* SnGe [P6_3/mmc]: DFT (PBE) mean Fermi velocity 9.221 10⁵ m/s, energy relative to the Cm structure 124.9 meV/atom
* NaZn2 [P6/mmm], at 4 GPa: DFT (PBEsol) (remark: doubtful) mean Fermi velocity 9.447 10⁵ m/s
* LiInAuSn [F-43m]: BLYP (remark: doubtful) mean Fermi velocity 8.585 10⁵ m/s
* ZnGeN2 [P-6m2], on the lattice of ZnSiN2: DFT-LDA mean Fermi velocity 4.468 10⁵ m/s
* InGaS2 [P4/mmm]: SCAN (remark: doubtful) mean Fermi velocity 8.424 10⁵ m/s
* PdTeSe [P3m1], +1.5% biaxial strain in the (0001) plane: PBE+D3(BJ) (remark: doubtful) mean Fermi velocity 5.759 10⁵ m/s
* VTiSi2 [Cmmm], on the lattice of HfTiSi2: DFT-LDA (remark: doubtful) mean Fermi velocity 2.596 10⁵ m/s
* EuGe2 [P-3m1]: DFT (PBEsol) mean Fermi velocity 2.465 10⁵ m/s, largest spin moment on one atom 6.535 μB